DFT results

Crystal  Symmetry  Case  Theory  Remark  Result  experimental value
Ge1 Se1 Te3 Zr1  Cmc2_1  Cl_Se, 1 of 6 replaced  rVV10  -  calculated maximum bandgap in the neighbourhood of the Fermi energy 0.374 eV; calculated energy gap between occupied and unoccupied states 0.000 eV  -
In5Al3P3As5  Pm  -  HSE12s  -  calculated maximum bandgap in the neighbourhood of the Fermi energy 1.589 eV; calculated energy gap between occupied and unoccupied states 1.589 eV  -
Al1 Ga2 N1 P2  Cm  V_Ga⁰ (site 1 of 4), 36-atom supercell  DFT-HSE06  -  calculated maximum bandgap in the neighbourhood of the Fermi energy 0.703 eV; calculated energy gap between occupied and unoccupied states 0.000 eV  -
F6 Fe1 Ga1 Rb1  P312  O_i⁰, 27-atom supercell  CAM-B3LYP  doubtful  calculated maximum bandgap in the neighbourhood of the Fermi energy 2.450 eV  -
Br1 Cl1 Cs2 F2  I4mm  -  DFT-r2SCAN  -  calculated maximum bandgap in the neighbourhood of the Fermi energy 3.214 eV; calculated energy gap between occupied and unoccupied states 3.214 eV  -
Mo2SSe2Te  P3m1  neutral S vacancy, 24-atom cell  B3LYP  -  calculated maximum bandgap in the neighbourhood of the Fermi energy 0.743 eV; calculated energy gap between occupied and unoccupied states 0.743 eV  -
Al4 As3 Sb1  Amm2  V_Sb⁰, 48-atom supercell  optB88-vdW  -  calculated maximum bandgap in the neighbourhood of the Fermi energy 0.777 eV; calculated energy gap between occupied and unoccupied states 0.000 eV  -
Y2C3N6  P-1  Ir substituting for Y, 1 in 6  DFT-HSE06  -  calculated maximum bandgap in the neighbourhood of the Fermi energy 2.578 eV; calculated energy gap between occupied and unoccupied states 2.578 eV  -
Al1 O6 Sc1 Zn3  R3m  -  evGW@r2SCAN  -  calculated maximum bandgap in the neighbourhood of the Fermi energy 5.069 eV; calculated energy gap between occupied and unoccupied states 5.069 eV  -
LuBiO3  Cc  Ge substituting for Bi (3-fold site), 1 in 8  DFT-HSE06  -  calculated maximum bandgap in the neighbourhood of the Fermi energy 2.689 eV; calculated energy gap between occupied and unoccupied states 0.000 eV  -
Cr1 Li1 O4 Rb1  P6_3  Hg_Li, 1 of 6 replaced  DFT-PBEsol  -  calculated maximum bandgap in the neighbourhood of the Fermi energy 2.065 eV; calculated energy gap between occupied and unoccupied states 0.257 eV  -
rutile TiO2  -  Ir_Ti, 1 of 8 replaced  Hartree-Fock  doubtful: the cell isn't fully relaxed  calculated maximum bandgap in the neighbourhood of the Fermi energy 11.28 eV; calculated energy gap between occupied and unoccupied states 11.28 eV  undoped TiO2 (rutile, P42/mnm): band gap 3.0 eV